DFT results

orthorhombic Ti2TcAl(001) slab (space group Pmma) by r²SCAN -> work function 4.50 eV